DFT results

Crystal & Space group & System & Functional & Relative DMFT spectral weight of the magnetic ions at the poorer gap edge (taken as 0 for no gap or a gap set by a wide band) [%] \\
\hline
H₁₂Rh₂TiY & R3̄m & double counting: fixed, bands: pbesol, kelvin: 600 & PBEsol+DMFT at 600 K with a fixed double counting & 0.00 \\